DFT results

Formula	System	Method	Remark	C_Q(¹⁷O) [MHz]	Electric field gradient asymmetry parameter
a-InGaZnO4 (low density, 5.53 g/cc)	O atom (bonded to 2 In and 1 Zn; 2.95 Å from the defect) at an O vacancy (charge 0; the missing O was bonded to 1 In, 1 Ga and 2 Zn; nearest metals Ga at 1.6 Å, Zn at 1.8 Å, In at 2.2 Å, Zn at 2.6 Å and Ga at 3.5 Å)	DFT-r2SCAN	such values missed their lab check; a learned potential made the glass	5.08	0.75